Calculated properties

crystal	space group	theory	calculated lowest direct bandgap [eV]
Cs3V2Br9	P63/mmc	r²SCAN+U+rVV10	1.21